Calculations on the ligand transfer F* + AlCl(CH3)2 → CH3* + AlFCl(CH3), which hands CH3 to the added Al atom (originally bonded to 5 F) on α-AlF3(01-12) with one added AlF3 unit (1.92 nm² cell) with HSE06-D3(BJ)//r2SCAN+rVV10 (remark: not checked against measurements) yield an energy of the lowest-energy bound state located relative to the separated reactants of -2.94 eV and a reaction energy from the most strongly bound state found to the separated products of 2.77 eV.
With HSE06 hybrid DFT, we obtain for a defect pair of an O monovacancy and Sn at the In position in bixbyite diindium trioxide [Ia-3] (on In bonded to 6 O at 2.19 Å on average, magnetization 0 μB per cell at charge +3 and 1 μB per cell at charge +2) (remark: one charge is never the lowest (negative U); the pair isn't bound at some charges) a ΔQ in the one-dimensional configuration coordinate diagram (+3/+2) of 2.03 amu^½ Å and a largest shift in atomic position between the relaxed +3 and +2 charge states of 0.14 angstrom.
Calculations on V_O near the GeO2/Ge(001) interface (at a depth of 0.9 Å in amorphous GeO2 from interface 2, 2-fold coordinated by Ge) with HSE06 hybrid DFT (remark: one site in one model; one charge is only metastable; this method missed its lab check; includes rebonding) yield a ΔQ = (Σ mi ΔR_i²)^½ between charge states +2 and 0 of 13.0 amu^½ Å.
With G0W0@ωB97X-D3(BJ)//ωB97X-D3(BJ), we obtain for gaseous Ru(Me-amd)2(CO) (name: carbonylbis(N,N'-dimethylacetamidinato)ruthenium) (remark: not checked against measurements) an ionization energy of occupied level 25, counted from the highest, degenerate levels grouped of 23.6 eV, an ionization energy of occupied level 26, counted from the highest, degenerate levels grouped of 26.1 eV, an ionization energy of occupied level 27, counted from the highest, degenerate levels grouped of 28.7 eV and an ionization energy of occupied level 28, counted from the highest, degenerate levels grouped of 32.8 eV.
Calculations on Hf on Zr's site next to Mg on Zr's site in monoclinic ZrO2 [P21/c] (charge 0) with r2SCAN meta-GGA yield an O Bader charge (one atom, 1.3 Å from the defect center) of -1.38 e, an O Bader charge (one atom, 1.4 Å from the defect center) of -1.38 e, an O Bader charge (one atom, 2.4 Å from the defect center) of -1.30 e, a mean Bader charge on the 2 O atoms in the lower-valued of 2 groups at 2.9 Å from the defect centre of -1.37 e, an O Bader charge averaged over 2 atoms of the type with the higher signed value among 2 types 2.9 Å from the defect center of -1.31 e and an O Bader charge (one atom, 3.0 Å from the defect center) of -1.36 e.
With CCSD(T)//ωB97X-D3(BJ), we obtain for gaseous AlH2(NiPr2) (name: (diisopropylamido)dihydridoaluminium) (remark: not checked against measurements) an adiabatic IP of 7.70 eV.
With r2SCAN meta-GGA, we obtain for an In atom (bonded to 6 O; 2.64 Å from the defect) at an O vacancy (charge 0; the missing O was bonded to 2 In and 1 Ga; nearest metals In at 1.6 Å, Ga at 1.7 Å, In at 2.6 Å, In at 3.3 Å and In at 3.6 Å) in a-InGaO (In:Ga = 2:1) (remark: such values missed their lab check, which had only other elements; a learned potential made the glass) a C_Q (e²qQ/h) of ¹¹⁵In of -315 MHz and an EFG asymmetry parameter η of 0.63.
With HSE06 hybrid DFT, we obtain for C at the O position in o-hafnium(IV) oxide [Pca2_1] (4-coordinate O site, mean O–Hf bond length 2.18 Å, spin-only moments 0 μB (charge +4) and 1 μB (charge +3), charge +3 in a higher-lying local minimum) (remark: it has rearranged away from the named sites) a (4+/3+) thermodynamic transition level above the valence band edge of 4.37 eV and a (4+/3+) thermodynamic transition level below the conduction band edge of 1.71 eV.